According to r2SCAN ΔSCF on r2SCAN+rVV10 geometries, an O atom (in ClMoO2; bonded to Mo; one of 2 alike) of the adsorbed product of the step O-H* + MoO2Cl2 → O-MoO2Cl* + HCl on Ge(100)-(2×1), with one OH and one H on each dimer, and every OH on the same side of the row (coverage 0.78 per nm²) (remark: not checked against measurements; the product may have lower forms; less sure, as electrons probably drifted into a level that the hole pulls down) has an O 1s BE shift (reference: O attached to Mo in MoO2Cl2 vapor) of -3.16 eV and an O 1s BE shift due to final-state effects, referenced to O bound to Mo in MoO2Cl2 vapor of -1.92 eV.
According to PBEsol ΔSCF on r2SCAN geometries, a Zn dopant on a Ti site in tetragonal strontium titanate (charge -2, atom: O with 1 Ti at 1.83 Å, 1 Zn at 2.05 Å and 4 Sr at 2.59 to 2.88 Å, 2.0 Å from the defect) (remark: such values missed their lab check) has an O 1s core-level shift relative to the same site in the perfect crystal of -0.10 eV and an O 1s binding energy minus its site-averaged value in the defect-free lattice of -0.10 eV.
At the HSE06 ΔSCF on r2SCAN+rVV10 geometries level, an O atom (bonded to H and C, and to Al of the surface) of intact adsorbed EtOH on amorphous Al2O3 surface at a coverage of 7.2 OH per nm² (adsorbed at a surface density of 0.90 × 10¹⁴ per cm²) (remark: not checked against measurements; one small patch, and a learned potential made the glass; the surface is metastable, as it has a lower form) shows a core-level O 1s binding-energy shift (relative to O bonded to H and C in gaseous EtOH) of 0.97 eV.
At the PBEsol ΔSCF on HSE06 geometries level, an O atom (bonded to 2 Zn at 1.95 to 2.10 Å, 1 In at 2.12 Å and 1 Hf at 2.29 Å; 0.9 Å into the amorphous InGaZn4O7 from the interface) in a stack of all-amorphous HfO2-on-InGaZn4O7 stack (remark: atoms' shifts narrowly missed their lab check; one small model of the interface) shows a ΔEB(O 1s) referenced to the average line position inside the a-InGaZn4O7 layer of 0.12 eV, an O 1s binding-energy shift in the initial-state approximation, referenced to the mean line inside the amorphous InGaZn4O7 layer of 0.06 eV and a final-state (relaxation) component of the O 1s chemical shift referenced to the mean peak position inside the amorphous InGaZn4O7 of 0.06 eV.
At the HSE06 ΔSCF on r2SCAN geometries level, an O atom (neighbours Ga at 1.91 Å (which has 4 O), Zn at 2.01 Å (4 O), In at 2.26 Å (5 O), In at 2.28 Å (5 O); 2.14 Å from the defect) at an O vacancy (charge +2; the missing O was bonded to 1 In, 1 Ga and 2 Zn; nearest metals Zn at 2.0 Å, Ga at 2.1 Å, In at 2.3 Å, Zn at 2.8 Å and Zn at 3.0 Å) in amorphous 5:1:6 indium-gallium-zinc oxide (remark: not checked against measurements; a learned potential made the glass; without the cell's charged background, about 0.2 eV higher per unit of positive charge) shows an O 1s core-level binding energy shift relative to the O average in the defect-free film of 1.37 eV.
At the PBEsol ΔSCF on HSE06 geometries level, an O atom (bonded to 2 Si at 1.60 Å with an angle of 149°; 5.2 Å into the amorphous SiO2 from the interface) in a stack of SiO2 on Si(001) under 1.5% biaxial tension (remark: atoms' shifts narrowly missed their lab check; one small model of the interface) shows a ΔEB(O 1s) referenced to the average line position inside the a-SiO2 layer of -0.14 eV, an O 1s binding-energy shift in the initial-state approximation, referenced to the mean line inside the amorphous SiO2 layer of -0.20 eV and a final-state (relaxation) component of the O 1s chemical shift referenced to the mean peak position inside the amorphous SiO2 of 0.06 eV.
At the r2SCAN ΔSCF on r2SCAN+rVV10 geometries level, an O atom (bonded to C, and to Ru of the surface; one of 3 alike) of intact adsorbed tricarbonyl(2,3-dimethylbutadiene)ruthenium on Ru(0001)-(2×2) with 0.25 ML of O in hcp sites (adsorbed at a surface density of 0.99 × 10¹⁴ per cm²) (remark: not checked against measurements; at best metastable, as a reacted form is lower) shows an O 1s binding energy plus the adsorbate-free surface's work function, minus the 1s binding energy of O bonded to C in gas-phase Ru(dmbd)(CO)3 of -2.85 eV, an initial-state part of the O 1s shift (relative to O bonded to C in gaseous Ru(dmbd)(CO)3, after adding the adsorbate-free surface's work function) of 0.10 eV and a final-state (screening) part of the O 1s shift (relative to O bonded to C in gaseous Ru(dmbd)(CO)3, after adding the adsorbate-free surface's work function) of -2.95 eV.
According to LAK ΔSCF on r2SCAN geometries, an O atom (neighbours Zn at 1.91 Å (which has 4 O), Zn at 1.96 Å (5 O), Zn at 1.99 Å (5 O), Zn at 2.07 Å (4 O)) in amorphous-phase InGaZnO4 (pristine structure from quench run 6) (remark: not checked against measurements; a learned potential made the glass) has an O 1s core-level binding energy shift relative to the O average in the defect-free film of 0.03 eV.
At the HSE06 ΔSCF on r2SCAN geometries level, an O atom (neighbours In at 2.11 Å (which has 5 O), In at 2.15 Å (6 O), In at 2.31 Å (6 O)) in amorphous 5:1:3 indium-gallium-zinc oxide (pristine structure from quench run 1) (remark: not checked against measurements; a learned potential made the glass) shows an O 1s core-level binding energy shift relative to the O average in the defect-free film of -0.58 eV.
According to LAK ΔSCF on r2SCAN geometries, an O atom (bonded to 1 Al at 1.83 Å and 4 Mo at 2.21 to 2.54 Å; 1.2 Å outside the electrode's outer plane) in a stack of amorphous Al2O3 between Mo(110) electrodes with 6.2 more O per nm² (remark: atoms' shifts narrowly missed their lab check; one small model of the interface; the stack has a lower, rebuilt form; the shift's zero is unsure by a few tenths of an eV) has an O 1s XPS chemical shift referenced to the average binding energy of amorphous Al2O3 sites 3 to 5.5 Å from the metal of -1.20 eV.
According to PBEsol ΔSCF on r2SCAN geometries, an O atom (bonded to 1 Al at 1.81 Å and 2 Ti at 1.88 to 1.97 Å; 3.0 Å from the defect's centre; 1.8 Å into the amorphous Al2O3 from the electrode's outer plane) at interstitial O (2.1 Å into the amorphous Al2O3 from the electrode's outer plane) in a stack of TiN(001)/a-Al2O3/TiN(001) (+5.2 O/nm²) (remark: atoms' shifts narrowly missed their lab check; one small model of the interface; the stack has a lower, rebuilt form; includes a wider rearrangement of the stack; atoms move off their sites) has an O 1s core-level shift relative to the same atom in the defect-free structure of 0.67 eV, an O 1s core-level shift in the initial-state approximation, with respect to the same atom in the absence of the defect of 0.64 eV and a contribution of final-state screening to the oxygen 1s XPS shift compared with the same atom without the defect of 0.03 eV.
At the HSE06 ΔSCF level, an O atom (bonded to 2 Al at 1.70 to 1.77 Å with an angle of 133°; 2.2 Å from the defect's centre; 2.2 Å into the amorphous Al2O3 from the interface) at an O vacancy (charge 0; 0.4 Å into the amorphous Al2O3 from the interface) in a stack of amorphous Al2O3 on amorphous InGaZnO4 (remark: atoms' shifts narrowly missed their lab check; one small model of the interface; includes a wider rearrangement of the stack; not converged with the cell's size) shows an O 1s core-level shift relative to the same atom in the defect-free structure of -0.85 eV.
According to r2SCAN ΔSCF, an O atom (neighbours Ga at 1.91 Å (which has 4 O), Ga at 1.96 Å (5 O), Zn at 1.96 Å (5 O), Zn at 2.23 Å (3 O); 3.18 Å from the defect) at interstitial H (charge -1; as H on metal; nearest metals Zn at 1.6 Å, In at 2.0 Å, In at 3.3 Å, Ga at 3.4 Å and In at 3.6 Å) in amorphous 2:2:1 indium-gallium-zinc oxide (remark: not checked against measurements; a learned potential made the glass; usually not the lowest form at this charge; includes a lasting rearrangement of the glass; without the cell's charged background, about 0.2 eV higher per unit of positive charge) has an O 1s core-level binding energy shift relative to the O average in the defect-free film of 0.52 eV.
At the HSE06 ΔSCF level, an O atom (bonded to 3 Hf at 2.17 to 2.24 Å and 1 La at 2.50 Å; 0.8 Å into the amorphous HfO2 from the interface) in a stack of all-amorphous La2O3-on-HfO2 stack (remark: atoms' shifts narrowly missed their lab check; one small model of the interface; includes this model's interface dipole) shows a ΔEB(O 1s) referenced to the average line position inside the a-La2O3 layer of 1.34 eV.
At the r2SCAN ΔSCF on r2SCAN+rVV10 geometries level, an O atom (bonded to C, and to Ti of the surface) of intact adsorbed CoCp(CO)2 on bare C54-TiSi2(001) (coverage 0.64 per nm²) (remark: not checked against measurements; the thin slab distorts; the surface is metastable, as it has a lower form; at best metastable, as a reacted form is lower; a bond of the surface opens) shows a core-level O 1s binding-energy shift (relative to O bonded to C in gaseous CoCp(CO)2, after adding the adsorbate-free surface's work function) of -3.68 eV, an initial-state part of the O 1s shift (relative to O bonded to C in gaseous CoCp(CO)2, after adding the adsorbate-free surface's work function) of -0.64 eV and a final-state (screening) part of the O 1s shift (relative to O bonded to C in gaseous CoCp(CO)2, after adding the adsorbate-free surface's work function) of -3.04 eV.
According to r2SCAN ΔSCF, an O dopant on a N site neighboring an O dopant on a N site in beta-silicon nitride (space group P6_3/m) (charge 0, on the N site with 3 Si at 1.73 to 1.74 Å, atom: O with 2 Si at 1.63 to 1.66 Å, part of the defect) (remark: such values missed their lab check) has an O 1s core-level binding energy shift relative to substitutional O on the N site in charge state +1 of -2.07 eV, an initial-state contribution to the O 1s core-level shift relative to substitutional O on the N site in charge state +1 of -2.39 eV and an O 1s XPS shift due to final-state effects (referenced to oxygen substituting for nitrogen in the +1 charge state) of 0.32 eV.
According to PBEsol ΔSCF on HSE06 geometries, an O atom (bonded to 2 Al at 1.73 to 1.83 Å and 1 Hf at 2.15 Å; 0.6 Å into the amorphous Al2O3 from the interface) in a stack of orthorhombic HfO2(100) on amorphous Al2O3 (remark: atoms' shifts narrowly missed their lab check; one small model of the interface; the band offset between the layers probably has the wrong sign) has an O 1s BE shift (vs. mean line inside orthorhombic HfO2) of 0.07 eV, an initial-state part of the O 1s shift (relative to the mean line inside the orthorhombic HfO2) of -0.58 eV and a final-state (screening) part of the O 1s shift (relative to the mean line inside the orthorhombic HfO2) of 0.65 eV.
At the LAK ΔSCF on r2SCAN geometries level, an O atom (of a hydroxyl; neighbours Zn at 1.99 Å (which has 5 O), Zn at 2.00 Å (5 O), Ga at 2.21 Å (5 O); H at 0.989 Å; 0.99 Å from the defect) at interstitial H (charge -1; as a hydroxyl; nearest metals Zn at 2.4 Å, Zn at 2.4 Å, Zn at 2.6 Å, Ga at 2.7 Å and Ga at 2.8 Å) in amorphous 1:3:6 indium-gallium-zinc oxide (remark: a learned potential made the glass; metals trap two of the electrons, and in HSE06 such forms are almost never as stable as charge +1; includes a lasting rearrangement of the glass; without the cell's charged background, about 0.2 eV higher per unit of positive charge) shows an O 1s core-level binding energy shift relative to the O average in the defect-free film of 0.54 eV.
At the HSE06 ΔSCF on r2SCAN geometries level, an O atom (of a hydroxyl; neighbours Zn at 1.96 Å (which has 4 O), Zn at 2.28 Å (5 O), In at 2.53 Å (6 O); H at 0.968 Å; 0.97 Å from the defect) at interstitial H (charge -1; as a hydroxyl; nearest metals Zn at 2.5 Å, In at 2.6 Å, Ga at 2.6 Å, Zn at 2.6 Å and Zn at 2.7 Å) in amorphous 2:1:2 indium-gallium-zinc oxide (remark: a learned potential made the glass; it may ionize in a larger cell; metals trap two of the electrons, and in HSE06 such forms are almost never as stable as charge +1; without the cell's charged background, about 0.2 eV higher per unit of positive charge) shows an O 1s core-level binding energy shift relative to the O average in the defect-free film of 0.43 eV.
According to PBEsol ΔSCF on HSE06 geometries, an O atom (bonded to 3 Al at 1.73 to 1.90 Å; 2.2 Å from the defect's centre; 2.0 Å into the amorphous Al2O3 from the interface) at interstitial H (charge -1; 2.0 Å into the amorphous Al2O3 from the interface) in a stack of amorphous ZrO2 on amorphous Al2O3 (remark: atoms' shifts narrowly missed their lab check; one small model of the interface; includes a wider rearrangement of the stack; includes this model's interface dipole) has a core-level shift (CLS) of O 1s from its mean binding energy inside the pristine (defect-free) amorphous ZrO2 of 0.49 eV, an O 1s initial-state shift with respect to the average binding energy in the interior of the amorphous ZrO2 without the defect of -0.62 eV and a screening contribution to the O 1s binding-energy shift with respect to the average inside the a-ZrO2 without the defect of 1.11 eV.
At the r2SCAN ΔSCF on HSE06 geometries level, an O atom (bonded to 1 Si at 1.67 Å and 2 Al at 1.79 to 2.00 Å; 3.0 Å into the amorphous Al2SiO5 from the interface at the N face (000-1) of GaN) in a stack of Al2SiO5 on (0001) GaN (remark: atoms' shifts narrowly missed their lab check; one small model of the interface) shows a ΔEB(O 1s) referenced to the average line position inside the a-Al2SiO5 layer of 0.06 eV.
According to HSE06 ΔSCF on r2SCAN geometries, a N dopant on an O site neighboring an As dopant on a Si site in α-quartz silica (charge 0, atom: O with 1 Si at 1.64 Å and 1 As at 1.72 Å, 1.7 Å from the defect) (remark: such values missed their lab check) has an O 1s core-level shift relative to the perfect crystal of 0.25 eV.
At the LAK ΔSCF on r2SCAN geometries level, an O atom (neighbours Zn at 1.95 Å (which has 4 O), Zn at 2.04 Å (4 O), In at 2.05 Å (5 O), In at 2.14 Å (6 O)) in amorphous 1:1:2 indium-gallium-zinc oxide (pristine structure from quench run 1) (remark: not checked against measurements; a learned potential made the glass) shows an O 1s core-level binding energy shift relative to the O average in the defect-free film of -0.36 eV.
According to LAK ΔSCF on r2SCAN geometries, an O atom (neighbours Ga at 1.88 Å (which has 3 O), Ga at 1.92 Å (5 O), Zn at 1.99 Å (4 O); 1.79 Å from the defect) at an O vacancy holding one H (charge -1; as H on metal; the missing O was bonded to 2 Ga and 2 Zn; nearest metals Ga at 1.3 Å, Zn at 1.8 Å, Zn at 2.1 Å, Zn at 3.2 Å and Zn at 3.4 Å) in amorphous Ga-Zn oxide (Ga:Zn = 1:1) (remark: not checked against measurements; a learned potential made the glass; metals trap two of the electrons, and in HSE06 such forms are almost never as stable as charge +1; without the cell's charged background, about 0.2 eV higher per unit of positive charge) has an O 1s core-level binding energy shift relative to the O average in the defect-free film of -1.23 eV.
At the r2SCAN ΔSCF on HSE06 geometries level, an O atom (bonded to 1 H at 1.00 Å, 1 Al at 2.04 Å and 2 In at 2.16 to 2.48 Å; bonded to the added H; 0.7 Å into the amorphous In3GaZn2O8 from the interface) at an O vacancy with added 2 H (charge +3; spin moment 1 μB; 1.9 Å into the amorphous In3GaZn2O8 from the interface) in a stack of amorphous Al2O3 on amorphous In3GaZn2O8 (remark: atoms' shifts narrowly missed their lab check; one small model of the interface; the mean of any spin-split line; includes a wider rearrangement of the stack; the passivant doesn't stay bonded at the defect) shows a core-level shift (CLS) of O 1s from its mean binding energy inside the pristine (defect-free) amorphous In3GaZn2O8 of 1.66 eV.
At the HSE06 ΔSCF on r2SCAN geometries level, an O atom (neighbours Ga at 1.91 Å (which has 5 O), In at 2.23 Å (6 O), In at 2.47 Å (6 O), In at 2.50 Å (6 O), In at 2.52 Å (5 O); 2.79 Å from the defect) at interstitial H (charge -1; as H on metal; nearest metals In at 1.8 Å, In at 2.2 Å, Ga at 2.3 Å, In at 2.6 Å and Ga at 3.5 Å) in amorphous In-Ga oxide (In:Ga = 2:1) (remark: not checked against measurements; a learned potential made the glass; usually not the lowest form at this charge; without the cell's charged background, about 0.2 eV higher per unit of positive charge) shows an O 1s core-level binding energy shift relative to the O average in the defect-free film of -0.26 eV.
According to r2SCAN ΔSCF, an O atom (neighbours Ga at 1.84 Å (which has 5 O), In at 2.06 Å (6 O), In at 2.17 Å (6 O)) in amorphous In-Ga-Zn oxide (In:Ga:Zn = 4:1:1) (defect-free, quenched sample 2) (remark: not checked against measurements; a learned potential made the glass) has an O 1s core-level binding energy shift relative to the O average in the defect-free film of -0.26 eV.
According to r2SCAN ΔSCF on HSE06 geometries, an O atom (bonded to 2 Si at 1.62 Å with an angle of 146°; 2.5 Å into the amorphous SiO2 from the Si/SiO2 interface at the channel's upper face) in a stack of HfO2/SiO2/Si(001) (remark: atoms' shifts narrowly missed their lab check; one small model of the interface) has an O 1s BE shift (vs. mean line inside the a-SiO2 on top of the channel) of -0.01 eV.
At the r2SCAN ΔSCF level, an O atom (neighbours Zn at 1.90 Å (which has 3 O), Zn at 1.92 Å (4 O), Zn at 2.01 Å (4 O), Zn at 2.04 Å (4 O); 2.4 Å from the defect) at an O vacancy (charge +2; the missing O was bonded to 4 Zn; nearest metals Zn at 1.9 Å, Zn at 2.3 Å, Zn at 2.3 Å, Zn at 2.6 Å and Zn at 3.1 Å) in non-crystalline In-Zn oxide of metal composition In:Zn = 1:5 (remark: not checked against measurements; a learned potential made the glass; without the cell's charged background, about 0.2 eV higher per unit of positive charge) shows an O 1s core-level binding energy shift relative to the O average in the defect-free film of -0.03 eV.
According to PBEsol ΔSCF on r2SCAN geometries, an interstitial H atom neighboring an interstitial H atom in hafnon (hafnium silicate) (charge 0, atom: O with 1 Si at 1.62 Å and 2 Hf at 2.21 to 2.28 Å, 1.9 Å from the defect) (remark: such values missed their lab check) has an O 1s core-level shift relative to the perfect crystal of -0.37 eV.
At the HSE06 ΔSCF on r2SCAN geometries level, an O atom (of a hydroxyl; neighbours Ga at 1.87 Å (which has 4 O), In at 2.21 Å (6 O), Zn at 2.30 Å (5 O); H at 0.977 Å; 0.98 Å from the defect) at interstitial H (charge +1; as a hydroxyl; nearest metals Ga at 2.4 Å, Zn at 2.7 Å, In at 2.7 Å, Ga at 2.8 Å and In at 3.0 Å) in amorphous 1:2:1 indium-gallium-zinc oxide (remark: a learned potential made the glass; without the cell's charged background, about 0.2 eV higher per unit of positive charge) shows an O 1s core-level binding energy shift relative to the O average in the defect-free film of 2.39 eV.
According to HSE06 ΔSCF on r2SCAN geometries, Se on Si's site next to interstitial O in diamond cubic Si (space group Fd-3m) (charge 0, atom: O with 2 Si at 1.61 to 1.63 Å, part of the defect) (remark: such values missed their lab check; one k-point can split like atoms by about 0.3 eV) has an O 1s BE shift referenced to the O_i defect with charge 0 of 0.36 eV.